1. Hf2Cu2Al3 [No. 63]: r²SCAN small-sphere absorption in water over the 400–700 nm range 13 μm²/μm³, small-sphere absorption in water over the 700–1350 nm range 4.6 μm²/μm³
2. CuInS2 [R3m]: r²SCAN small-sphere absorption in water over the 400–700 nm range 6.7 μm²/μm³, small-sphere absorption in water over the 700–1350 nm range 2.2 μm²/μm³